{"compound": "Sc2Eu3Sb3O14", "space_group": "No. 8", "method": "HSE", "calculated bandgap [eV]": 0.2}
{"compound": "Ni4TbB", "space_group": "No. 191", "method": "r²SCAN", "N_5d(EF) of Tb in states/(eV·Tb atom)": 0.28, "N_3d(EF) of Ni in states/(eV·Ni atom)": 0.34, "N_2p(EF) of B in states/(eV·B atom)": 0.22}